{"compound": "clean amorphous HfO2 after replacing O with 2 Cl at 5.0 nm⁻²", "system": "recoil ejection of HfCl3 from the surface, kick away from the surface along its normal, on HfCl3 as a whole, 1 Hf-O and 2 Hf-Cl anchoring bonds, Hf 1.94 Å below the topmost atom, 1.19 nm² cell, 0 K", "method": "DFT-r2SCAN", "remark": "not checked against measurements; a learned potential made the glass", "unrelaxed binding energy of HfCl3 (cost of removal as a neutral unit, all atoms fixed) [eV]": 6.78}